Computed values

* Ag2LiP (#225): LDA density of states within about 0.2 eV of the Fermi level 0.122 states/eV per atom
* ordered Sn0.25Si0.25Ge0.5 (#122), (001) biaxial strain, ε = -1%: GFN1-xTB (tight binding) (remark: without LO-TO splitting) top optical phonon 364 cm-1
* AlInTe3 (#194): PBE volume 32.5 Å³/atom
* AgIn (#123), (001) biaxial strain, ε = +3.6%: LDA (remark: doubtful) mean Fermi velocity 11.11 10⁵ m/s, energy relative to the unstrained cell 14.29 meV/atom
* Al2InN6Y3 (#156): PBEsol hole mass (harmonic mean over directions) 0.486 m_e
* Na3Ag2F5 (Immm), -1% uniaxial strain along [001]: PBE lattice constant a 3.394 Å, lattice constant b 4.868 Å, lattice constant c 17.28 Å, density 4.417 g/cm³, mean distance to the nearest neighbour 2.373 Å, shortest distance from Na to its first shell of neighbours 2.305 Å
* MgTe6Zn5 (#146): HSE06@PBE computed smallest direct gap 2.220 eV
* ClCuLaN (#160), pressurized to 6 GPa: PBE+D3 volume 21.4 Å³/atom
* ordered SrTi0.5Hf0.5O3 (#87): PBE (remark: doubtful) hole mass (harmonic mean over directions) 1.854 m_e
* O7Sr3TiZr (#107): MACE-MPA-0 (machine-learned potential) energy of formation -3.24 eV/atom
* AuCs2I6Tl (#123): PBEsol density of states within about 0.2 eV of the Fermi level 0.257 states/eV per atom
* BaCuRuAs2 (I-4m2): LAK density of states within about 0.2 eV of the Fermi level 0.663 states/eV per atom
* CGeSi2 (#156), -3.6% [0001] uniaxial strain, lateral dimensions fixed: LDA lowest optical phonon at the zone centre (negative if imaginary) 97.65 cm⁻¹
* La2MgO4 (#139): r²SCAN lattice constant a 3.888 Å, lattice constant c 12.52 Å, density 6.425 g/cm³, mean distance to the nearest neighbour 2.132 Å
* Ag2HgSiTe4 (#121): PBEsol energy of formation -0.04 eV/atom
* Ta3NbC4 (Pm-3m): PBEsol (remark: doubtful) density of states within about 0.2 eV of the Fermi level 0.332 states/eV per atom